Calculations on a (001) slab of MoNb₂W₈ [C2/m] (film thickness 20.5 Å) with DFT-r2SCAN yield a work function of 3.91 eV.

Calculations on the Sb_Sn defect in PPd₅Sn [P4/mmm] (1 out of 4) with DFT-HSE06 yield a substitution energy E_sub of 0.59 eV.

With DFT-HSE06, we obtain for a (112̄0) slab of C₂CrTaV [R3m] (film thickness 5.9 Å) a magnetization M of 0.45 μ_B/atom.

With DFT-r2SCAN, we obtain for the As_Sb defect (site 4 of 4) in Ga₅InSb₆ [R3] (1 out of 24) a substitution energy E_sub of -0.11 eV.

With GW (G0W0@PBE), we obtain for a (010) slab of Al₄As₂InSb₃ [Cm] (film thickness 4.3 Å) a calculated bandgap of 2.69 eV.

Calculations on the (10-11) surface of AlB2-type HfB2 [P6/mmm] (19.2 Å film) with DFT-PBEsol yield an electronic density of states near the Fermi level (within about 0.2 eV) of 0.161 states/eV per atom.

Calculations on Pd substituting for Ir in RuIr2Si2 [P-3m1] (1 in 12) with r2SCAN+SOC yield an electronic density of states near the Fermi level (within about 0.4 eV) of 0.499 states/eV per atom.

With DFT-HSE06, we obtain for a (112̄0) slab of RbS₄TlY₂ [P6̄m2] (film thickness 8.0 Å) a calculated bandgap of 3.23 eV.

Calculations on the In_Sc defect in N₄Sc₂Zr₃ [P3̄m1] (1 out of 8) with DFT-PBEsol yield an electronic density of states near the Fermi level (within about 0.4 eV) of 0.395 states/eV per atom.

With r2SCAN+D3(BJ)-ATM, we obtain for a (010) slab of AgAuCa₄N₂ [Amm2] (film thickness 8.8 Å) a γ_surf of 1.32 J/m².

With DFT (LDA), we obtain for Ir₃Mo₂Rh₃ [P6̄m2] an electronic density of states near the Fermi level (within about 0.4 eV) of 0.739 states/eV per atom.

Calculations on Co₂CuHf₃ [P4/mmm] with BLYP yield an electronic density of states near the Fermi level (within about 0.4 eV) of 0.936 states/eV per atom.